Computed values

monoclinic SnCdTeSe in C2
functional: DFT (PBE)
average distance from the Cd site to its first coordination shell: 2.857 Å

monoclinic BaCdOSe in Pm
functional: DFT (PBE)
remark: doubtful: the result may have an error that comes from the set-up or the analysis
average distance from the Cd site to its first coordination shell: 2.361 Å

Cd3SSeTe in Cm
functional: DFT (PBE)
average distance from the Cd site to its first coordination shell: 2.972 Å

monoclinic Sn$_2$Cd$_4$Se$_3$Te$_3$ in Cm
functional: DFT (PBEsol)
average distance from the Cd site to its first coordination shell: 2.919 Å

monoclinic LaYCo$_4$Cd$_4$As$_4$ in Pm
functional: DFT (PBEsol)
average distance from the Cd site to its first coordination shell: 2.910 Å

Cd2Ge2SSeTe2 in Pm
functional: rev-vdW-DF2
average distance from the Cd site to its first coordination shell: 3.130 Å

CsYCd8 in C2/m
functional: DFT (PBE)
average distance from the Cd site to its first coordination shell: 3.099 Å

monoclinic cadmium selenide (Cd$_3$Se$_4$) in C2/m
functional: DFT (PBEsol)
average distance from the Cd site to its first coordination shell: 3.030 Å